HSE06 hybrid DFT run on NaLi5As2 (P4/mmm) finished: theoretical E_g (direct) = 1.71 eV